Calculated properties

formula, space group, system, theory, remark, result
Rh2CdHg3, Cmmm, uniaxial strain ε = +3% along [010], r2SCAN, -, DOS within ~0.2 eV of EF 0.369 states/eV per atom; total energy per atom referenced to zero strain 3.791 meV per atom; uniaxial stress (tension positive) 2.281 GPa
TaRu2In, Fm-3m, in the unit cell of TaRu2Al, LDA, -, DOS within ~0.2 eV of EF 0.123 states/eV per atom
Pt2AuZn3, P4/mmm, -, WC, -, DOS within ~0.2 eV of EF 0.264 states/eV per atom
Al3Au4Sn, Im-3m, -, LDA, -, DOS within ~0.2 eV of EF 0.400 states/eV per atom
Ga3Al5, Cmmm, -, HISS+SOC, doubtful: it relaxed to a cell whose proportions differ from the given one's by over 8%, DOS within ~0.2 eV of EF 0.334 states/eV per atom
Ti4Ga3Hg, I4/mmm, -, r2SCAN, -, DOS within ~0.2 eV of EF 0.679 states/eV per atom
NbRh, Cmmm, -, r2SCAN, -, DOS within ~0.2 eV of EF 0.879 states/eV per atom; average vF 4.021 10⁵ m/s; ħω_p (directional average) 5.684 eV; (ρλ)_avg over directions 7.702 10⁻¹⁶ Ω m²
MgPt2Al, I4/mmm, -, LDA, -, DOS within ~0.2 eV of EF 0.272 states/eV per atom; average vF 8.943 10⁵ m/s
PtIrCu2, Fm-3m, -, WC, -, DOS within ~0.2 eV of EF 1.685 states/eV per atom; average vF 2.454 10⁵ m/s
PdAu5, Cmmm, in the unit cell of NiAu5, BLYP, -, DOS within ~0.2 eV of EF 0.307 states/eV per atom
VRh3, Pm-3m, uniaxial strain ε = -0.75% along [111], OFR2, -, DOS within ~0.2 eV of EF 0.570 states/eV per atom; average vF 4.970 10⁵ m/s; total energy per atom referenced to zero strain 1.251 meV per atom; uniaxial stress (tension positive) -3.950 GPa
Ta2V3, Fmmm, -, rev-vdW-DF2, -, DOS within ~0.2 eV of EF 1.391 states/eV per atom